1. NbPbRbO4 in P21/m: r2SCAN average atomic basin volume of rubidium from Bader analysis 27.4 Å^3, average atomic basin volume of lead from Bader analysis 30.2 Å^3, average atomic basin volume of niobium from Bader analysis 11.8 Å^3, average atomic basin volume of oxygen from Bader analysis 19.4 Å^3